r2SCAN+rVV10 predicts that C3Sb5As [No. 147] has a volume of 22.6 Å³ per atom.